## R-stacked bilayer MoSe2 sliding from the AbA BcB to the AbA CaC configuration, biaxially strained by -1%, stacking written from the bottom layer up, anion sites capitalized
optB86b-vdW results
remark: not checked against measurements
strained lattice constant a (fixed at the isolated layer's value at this strain): 3.258 angstrom
electrostatic potential step change (top − bottom, in vacuum): 96.8 mV
2D switchable OOP polarization (half the absolute change in dipole moment per area): 0.429 pC/m
single-layer 2D elastic constant C11: 125.5 N/m
single-layer 2D elastic constant C12: 26.6 N/m

## Ru2Si (space group Pnma), Ru vacancy
RPBE results
remark: the same calculation in r2SCAN missed its lab check on diffusion in compounds
effective energy of formation of the defect at 300 °C, stoichiometric crystal: 1.38 eV